DFT results

[HSE06] Pca21-phase Hf₀.₅Zr₀.₅O₂ doped with 6.25% Al and 3.12% Ti (cation-site basis) and containing 1.56% compensating O vacancies (O-site basis), no applied stress, random alloy modelled by one Zr₁₅Hf₁₄Al₂TiO₆₃ SQS, single-domain, axis convention: 1 the longest axis, 3 parallel to P on the fluorite-referenced branch (remark: not checked against measurements; uncertain, as one strain is very soft): piezoelectric modulus d33 = -1.6 pm/V, piezoelectric modulus d31 = -8.6 pm/V, piezoelectric modulus d32 = -1.9 pm/V, piezoelectric modulus d15 = -8.3 pm/V, piezoelectric modulus d24 = 11.9 pm/V